Calculated properties

When a Rh-on-In substitution in indium nitride is calculated with HSE06 (remark: this method missed its lab check), the highest stable charge q is 2 e and the minimum stable charge q_min is 0.00 e.